Computed values

hcp Gd (space group P6_3/mmc, no. 194) by DFT-PBE (remark: doubtful) → DOS within ~0.2 eV of EF 1.657 states/eV per atom, spin polarization ratio near the Fermi energy -29.58 %
L12-ordered Fe3Pt, (1 1 1) facet, film thickness 6.5 Å by DFT-PBE → average nearest-neighbor distance 2.627 Å, slab thickness between the outermost nuclei 4.338 Å, shortest nearest-neighbor distance 2.612 Å